Calculations on La3NiIn5 (P31m) with r²SCAN yield a DOS within ~0.4 eV of E<sub>F</sub> of 0.500 states/eV per atom.
Calculations on substitutional sulfur on the carbon site in AlTi<sub>3</sub>C (#166) (1 of 7 replaced) with HSE12s yield a DOS within ~0.4 eV of E<sub>F</sub> of 0.575 states/eV per atom.
Calculations on substitutional scandium on the calcium site (9-fold site) in Ga<sub>3</sub>Ni<sub>2</sub>Ca<sub>3</sub> (#11) (1 of 12 replaced) with r²SCAN yield a DOS within ~0.4 eV of E<sub>F</sub> of 0.615 states/eV per atom.
Calculations on a neutral palladium antisite on the zirconium site in PdZrAs (#157) (simulation box of 27 atoms) with PBEsol yield a DOS within ~0.4 eV of E<sub>F</sub> of 0.486 states/eV per atom.
With r²SCAN, we obtain for the neutral iridium vacancy (site 2 of 2) in ZnIr<sub>2</sub>Mg<sub>3</sub>Si<sub>2</sub> (#156) (simulation box of 32 atoms) (remark: doubtful) a DOS within ~0.4 eV of E<sub>F</sub> of 0.172 states/eV per atom.
Calculations on substitutional copper on the gold site in ZnAg<sub>7</sub>Au<sub>3</sub> (#143) (1 of 9 replaced) with r²SCAN+D3(BJ)-ATM (remark: doubtful) yield a DOS within ~0.4 eV of E<sub>F</sub> of 0.242 states/eV per atom.
Calculations on AlGa<sub>2</sub> (#123) with SG4 yield a DOS within ~0.4 eV of E<sub>F</sub> of 0.392 states/eV per atom.
With HSE06, we obtain for the neutral carbon vacancy (next to 1 Mo, 2 W and 3 Zr) in MoWZr<sub>2</sub>C<sub>4</sub> (#10) (simulation box of 32 atoms) a DOS within ~0.4 eV of E<sub>F</sub> of 0.244 states/eV per atom.
Calculations on HfTi<sub>3</sub>CN<sub>3</sub> (#38) with LDA yield a DOS within ~0.4 eV of E<sub>F</sub> of 0.362 states/eV per atom.
With r²SCAN+D3(BJ), we obtain for a neutral aluminum antisite on the rhodium site in Al<sub>3</sub>Cu<sub>2</sub>Rh (#164) (simulation box of 36 atoms) a DOS within ~0.4 eV of E<sub>F</sub> of 0.237 states/eV per atom.
Calculations on Nb substituting for Ti in Ti2Rh (I4/mmm) (5.56% Nb) with r²SCAN yield a DOS within ~0.4 eV of E<sub>F</sub> of 0.555 states/eV per atom.
Calculations on the neutral copper vacancy (next to 12 Cu) in Cu<sub>3</sub>Ag<sub>4</sub> (#166) (simulation box of 28 atoms) with LDA yield a DOS within ~0.4 eV of E<sub>F</sub> of 0.287 states/eV per atom.
With r²SCAN, we obtain for YbCu4In (F-43m) (remark: doubtful: the average over energy may be far from the value at the Fermi level itself, and can even change the other way) a DOS within ~0.4 eV of E<sub>F</sub> of 1.738 states/eV per atom.
With vdW-DF-cx, we obtain for Ag substituting for Pt in PdPtSn (P-62m) (1 in 9) a DOS within ~0.4 eV of E<sub>F</sub> of 0.251 states/eV per atom.
Calculations on substitutional lanthanum on the yttrium site in In<sub>3</sub>AuNi<sub>2</sub>Y<sub>3</sub> (#157) (1 of 9 replaced) with optB88-vdW yield a DOS within ~0.4 eV of E<sub>F</sub> of 0.631 states/eV per atom.
Calculations on substitutional nitrogen on the carbon site (site 2 of 3) in Mo<sub>4</sub>Ti<sub>3</sub>HfC<sub>8</sub> (#2) (1 of 24 replaced) with TM yield a DOS within ~0.4 eV of E<sub>F</sub> of 0.309 states/eV per atom.
With r²SCAN, we obtain for the neutral calcium vacancy in Cu<sub>2</sub>CaSrP<sub>2</sub> (#164) (simulation box of 24 atoms) a DOS within ~0.4 eV of E<sub>F</sub> of 0.208 states/eV per atom.
With BEEF-vdW, we obtain for the neutral gold vacancy in Zn<sub>3</sub>CuAu<sub>2</sub>Sc<sub>3</sub> (#157) (simulation box of 27 atoms) a DOS within ~0.4 eV of E<sub>F</sub> of 0.706 states/eV per atom.
With HSE06, we obtain for substitutional arsenic on the nitrogen site (next to 2 Nb and 3 Ta) in ordered Ta<sub>0.5</sub>Nb<sub>0.5</sub>N (#150) (1 of 18 replaced) a DOS within ~0.4 eV of E<sub>F</sub> of 0.110 states/eV per atom.
With SCAN+rVV10, we obtain for the neutral aluminum vacancy in AlZnPdTi (#216) (simulation box of 32 atoms) a DOS within ~0.4 eV of E<sub>F</sub> of 0.393 states/eV per atom.
With HISS, we obtain for a neutral lanthanum antisite on the zinc site (site 2 of 3) in Zn<sub>4</sub>Au<sub>3</sub>RhLa<sub>2</sub> (#115) (simulation box of 30 atoms) a DOS within ~0.4 eV of E<sub>F</sub> of 0.463 states/eV per atom.
Calculations on a neutral Ni vacancy in ZrNiCuZn (F-43m) (32-atom cell) with r²SCAN yield a DOS within ~0.4 eV of E<sub>F</sub> of 0.647 states/eV per atom.
Calculations on Ni<sub>5</sub>Mo (#216) with optB88-vdW yield a DOS within ~0.4 eV of E<sub>F</sub> of 0.985 states/eV per atom.
Calculations on substitutional copper on the magnesium site in Pt<sub>3</sub>Mg<sub>2</sub>Si (#166) (1 of 8 replaced) with v2-sregTM yield a DOS within ~0.4 eV of E<sub>F</sub> of 0.252 states/eV per atom.
With r²SCAN, we obtain for FeV<sub>3</sub>Hf<sub>2</sub> (#194) a DOS within ~0.4 eV of E<sub>F</sub> of 0.922 states/eV per atom.
Calculations on Nb5VIrAu (Pmm2) with r²SCAN yield a DOS within ~0.4 eV of E<sub>F</sub> of 0.933 states/eV per atom, a Hill shear modulus of 90.95 GPa, a VRH Young's modulus of 239.1 GPa, a V<sub>6</sub>IrAu–Nb<sub>6</sub>IrAu mixing energy (Pm-3 endmembers as reference) of 29.61 meV/atom, a Poisson's ratio (Voigt–Reuss–Hill average) of 0.314 and an isotropic aggregate V<sub>P</sub> of 5.485 km/s.
Calculations on a neutral bismuth antisite on the scandium site in BiWSc<sub>2</sub>O<sub>8</sub> (#65) (simulation box of 24 atoms) with PBEsol yield a DOS within ~0.4 eV of E<sub>F</sub> of 0.115 states/eV per atom.
Calculations on substitutional arsenic on the tellurium site (next to 2 Mn and 1 Ti) in a sheet of MnTi<sub>2</sub>Te<sub>6</sub> (1 of 18 replaced) with r²SCAN yield a DOS within ~0.4 eV of E<sub>F</sub> of 0.354 states/eV per atom and a largest on-site spin moment of 3.582 μ_B.
Calculations on Ag<sub>14</sub>PdPt (#38) with HSE06 yield a DOS within ~0.4 eV of E<sub>F</sub> of 0.256 states/eV per atom.
Calculations on Co<sub>7</sub>Rh<sub>6</sub>Ir (#156) with r²SCAN yield a DOS within ~0.4 eV of E<sub>F</sub> of 1.014 states/eV per atom, a near-E<sub>F</sub> spin polarization of -20.98 % and a largest on-site spin moment of 2.167 μ_B.
With r²SCAN+rVV10, we obtain for YAg2Si2 (I4/mmm) a DOS within ~0.4 eV of E<sub>F</sub> of 0.217 states/eV per atom.
Calculations on substitutional tantalum on the yttrium site (13-fold site) in AuIr<sub>3</sub>Y<sub>4</sub> (#123) (Ta doping level: 12.5%) with OFR2 yield a DOS within ~0.4 eV of E<sub>F</sub> of 0.593 states/eV per atom.